Calculated properties

crystal & case & functional & remark & result \\
\hline
clean rutile TiO$_{2}$(110) & ordered monolayer of the phosphonic acid C12H11O3P (R-PO(OH)2 → RPO3H* + H*, R = biphenyl-4-yl, H* on a surface anion), 2.61 molecules/nm², 1 per cell & rev-vdW-DF2 & sensitive to the slab's thickness & average number of molecule–surface bonds 2 per molecule; average adsorbate–substrate bond length d(O–Ti) 2.04 Å \\
bare α-Al2O3(0001) & ordered monolayer of the carboxylic acid C8H8O2 (R-COOH → RCOO* + H*, R = benzyl, H* on a surface anion), 3.41 molecules per nm², 2 per cell & rev-vdW-DF2 & - & average number of molecule–surface bonds 1 per molecule; average adsorbate–substrate bond length d(O–Al) 1.83 Å \\